half-Heusler TiCoAs (F-43m), (110) surface, ending in TiCoAs over TiCoAs, from the bulk band edges; r2SCAN; electron affinity 3.01 eV
Mg3Nb2O8 (20-1) surface (C2/m, no. 12), Mg2O2-terminated, with O beneath, from the bulk band edges; r2SCAN; ionization energy 6.34 eV
Sr2Pd2In (C2/c), (11-1) surface, ending in In over Sr; r2SCAN; outer atoms move out from slab middle (In) -0.12 Å
α-MnMoO4-type chromium(III) vanadate (010) surface, terminated by 2 O (out of 6 O), with Cr, half a plane of V, 4 O (out of 6 O) and Cr2V2O4 beneath, from the bulk band edges; HSE06; electron affinity 4.02 eV